First-principles data

At the HSE06 level, the (100) facet of Rh3FeSc4 (I4/mmm, no. 139) (6.7 Å slab) shows an electronic density of states near the Fermi level (within about 0.2 eV) of 0.443 states/eV per atom, a spin polarization around the Fermi energy of -25.68 % and a maximum spin magnetic moment on a single atom of 2.740 μ_B.